First-principles data

We ran r²SCAN+rVV10 on NpH₃CPO₅ (P1̄) and found that its electrons per atom (filled shells, C 2p) is 3.6, its band centre from the valence band top (filled shells, C 2p) is -4.19 eV, its electrons per atom (filled shells, P 3p) is 1.1, its band centre from the valence band top (filled shells, P 3p) is -5.71 eV, its electrons per atom (filled shells, O 2p) is 4.6 and its band centre from the valence band top (filled shells, O 2p) is -3.35 eV.
When Nb₂S₃Se (R3̄m) is calculated with r²SCAN+rVV10, the reflectance (450 nm) is 19 %, the reflectance (550 nm) is 29 %, the reflectance (633 nm) is 41 % and the reflectance (650 nm) is 42 %.
We ran r²SCAN on Fe₃PdSb₈ (P2/m) and found that its nearest neighbours (Fe–Sb) is 2.53 Å and its nearest neighbours (Pd–Sb) is 2.69 Å.
We ran r²SCAN on CaGa₂GePd (I4mm) and found that its nearest neighbours (Pd–Ge) is 2.51 Å, its nearest neighbours (Pd–Ga) is 2.52 Å and its nearest neighbours (Ca–Ge) is 3.11 Å.
When spinel manganese dioxide is calculated with r²SCAN+U, the nearest neighbours (Mn–O) is 1.91 Å.
When AsPd₂ (Amm2) is calculated with r²SCAN, the width of hyperbolic range is 0.00 eV and the mean interband ε2 from 800 to 2500 nm is 28.
When Mg₄Rh (I4/m) is calculated with r²SCAN, the elastic constant (C11) is 88.8 GPa, the elastic constant (C12) is 18.2 GPa, the elastic constant (C13) is 41.1 GPa, the elastic constant (C33) is 127 GPa, the elastic constant (C44) is 57.7 GPa and the elastic constant (C66) is 33.0 GPa.
When DyNa₄Pu₃S₈ (R3̄m) is calculated with r²SCAN shifted to the HSE06 gap, the refractive index at long wavelengths is 2.26, the electronic permittivity is 5.13, the refractive index at 589 nm is 2.47, the birefringence at long wavelengths is 0.254, the birefringence at 589 nm is 0.411 and the onset of direct absorption at 1 per μm is 2.32 eV.
We ran r²SCAN+rVV10 on EuFrPS₄ (P2₁/m) and found that its net moment is 1.0 μB per atom.
When Ga₉La₃Rh₂ (Immm) is calculated with r²SCAN, the permittivity at 633 nm (ε1) is 5.1 and the permittivity at 633 nm (ε2) is 25.
When CdGa₂Se₂Te₂ (C2) is calculated with r²SCAN+rVV10, the elastic constant (C11) is 74.8 GPa, the elastic constant (C12) is 30.7 GPa, the elastic constant (C13) is 14.0 GPa, the elastic constant (C22) is 49.9 GPa, the elastic constant (C23) is 31.3 GPa and the elastic constant (C33) is 60.0 GPa.
When CsF₄H₅I₂O₆ (P2₁/c) is calculated with r²SCAN, the mean Bader charge (Cs) is 0.94 e, the mean Bader charge (H) is 0.66 e, the mean Bader charge (I) is 2.85 e, the mean Bader charge (O) is -1.17 e and the mean Bader charge (F) is -0.72 e.
We ran r²SCAN on F₈GaPaTl₂ (I4̄m2) and found that its distance to the next valence band is 0.13 eV.
We ran r²SCAN on In₂MgPt (Cmcm) and found that its wavelength (dip in reflectance) is 580 nm and its reflectance (dip in reflectance) is 55 %.
We ran r²SCAN+rVV10 on Cl₂Cs₆Pt (Pnnm) and found that its energy of formation is -1.0 eV per atom.
We ran r²SCAN+SOC on AlO₆ScW (P3̄1c) and found that its valence spin splitting is 0.00 meV, its valence spin splitting coefficient α is 0.00 eV Å, its conduction spin splitting is 0.00 meV and its conduction spin splitting coefficient α is 0.00 eV Å.
When CaLaSi (Pnma) is calculated with r²SCAN, the elastic constant (C44) is 31.1 GPa, the elastic constant (C55) is 26.5 GPa and the elastic constant (C66) is 41.5 GPa.
We ran HSE on BaCe₃K₂O₈ (R3m) and found that its calculated least direct gap is 4.17 eV and its calculated band gap with spin-orbit coupling is 4.07 eV.
We ran r²SCAN on Ca₂Ir₄MgSn₃ (P4̄m2) and found that its mean Bader basin volume (Ca) is 14.2 Å³, its mean Bader basin volume (Mg) is 6.0 Å³, its mean Bader basin volume (Ir) is 28.2 Å³ and its mean Bader basin volume (Sn) is 20.6 Å³.
We ran r²SCAN on AuSr₂ (Pnma) and found that its states at the Fermi level per eV per atom of its element (Sr 4d) is 0.83 and its states at the Fermi level per eV per atom of its element (Au 5d) is 0.041.
We ran r²SCAN+rVV10 on C₃₀H₂₂Br₈Cd₂N₄O₁₂ (P1̄) and found that its nearest neighbours (H–O) is 0.98 Å, its nearest neighbours (H–C) is 1.07 Å, its nearest neighbours (C–O) is 1.23 Å, its nearest neighbours (N–C) is 1.32 Å, its nearest neighbours (C–C) is 1.36 Å and its nearest neighbours (C–Br) is 1.88 Å.
When Br₆CeLiSn (P3̄1c) is calculated with HSE, the calculated band gap is 3.5 eV.
We ran r²SCAN on LaCo9Ga4 (I4/mcm) and found that its quadrupole coupling size (Ga) is 20.3 MHz and its highest NQR line (Ga) is 10.4 MHz.
When Pb₂Se₆Tl₃U (C2/m) is calculated with r²SCAN+rVV10, the hole mass (at 9° from the normal to the bc plane) is 1.6 m_e, the hole mass (along b) is 2.2 m_e and the hole mass (at 9° from c) is 2.6 m_e.